Calculations on the (10-10) surface of ZrTi2 in P6/mmm (16.1 Å film) with PBE (remark: doubtful: it includes the strain energy of another functional's geometry) yield a surface formation energy of 2.04 J m⁻².

With PBE, we obtain for a (010) slab of Sn8AuPd (around 12 Å in thickness, indices relative to the ordered structure's axes) a near-Fermi-level density of states (DOS, window half-width ≈ 0.2 eV) of 0.451 states/eV per atom.

With r2SCAN, we obtain for a neutral Ti vacancy in TiAl3 in C2/m (24-atom cell) a near-Fermi-level density of states (DOS, window half-width ≈ 0.4 eV) of 0.578 states/eV per atom.

With LDA, we obtain for the fcc Al (111) surface (11.6 Å thick) an electron work function of 4.28 eV. In the lab, the (111) surface of Al (Fm-3m) shows a work function of 4.3 eV (single crystal, (111) face).

Calculations on the orthorhombic PtPd5Ge3 (010) surface in No. 38 (11.5 Å thick) with PBE yield an electron work function of 4.50 eV.

With HSE06, we obtain for a sheet of Si3H (with Br for the outermost H) an ionization energy of 5.91 eV.

With Stillinger-Weber (force field), we obtain for the (100) surface of Zn5S2Se2Te in I-4m2 (8.1 Å film) a surface formation energy of 0.94 J m⁻².

With PBE, we obtain for Hf2CN in P4/mmm a theoretical energy band gap of 0.00 eV.

Calculations on an atomically thin sheet of monoclinic PtSnS4 in No. 12 (2L) with HSE06 yield a theoretical lowest direct band-gap energy E_dir of 2.092 eV.

Calculations on the C49-TiSi2 (001) surface (3.6 Å thick) with r2SCAN (remark: doubtful: it includes the strain energy of another functional's geometry) yield a surface formation energy of 1.79 J m⁻².

With LDA, we obtain for the zinc-blende CuCl (110) surface in No. 216 (11.2 Å thick) a theoretical lowest direct band-gap energy E_dir of 1.475 eV. As measured, bulk CuCl (F-43m) has a band gap of 3.5 eV (direct).

Calculations on monoclinic ordered YScAl0.5Ga0.5N3 in No. 5 with PET-OMat-S+D3(BJ) (machine-learned potential) yield a maximum phonon frequency at Γ (simulation cell) of 644.2 cm-1.

With PBE, we obtain for the (11-20) surface of Hf4C3N in R-3m (4.9 Å film) a mean nearest-neighbour distance of 2.246 angstrom, a height difference between the highest and lowest nuclei in the film of 3.255 angstrom and a smallest interatomic separation of 2.221 angstrom.

With PBEsol, we obtain for the rhombohedral TiKS2 (11-20) surface in No. 166 (7.3 Å thick) a net spin moment of 0.21 μB/atom.

Calculations on cubic VGaBa2O6 in No. 225 with PBEsol yield an atomic volume of 12.2 Å3/atom.

Calculations on the trigonal GaCaGeH (11-20) surface in No. 156 (8.3 Å thick) with LDA (remark: doubtful: it includes the strain energy of another functional's geometry) yield a surface formation energy of 1.02 J m⁻².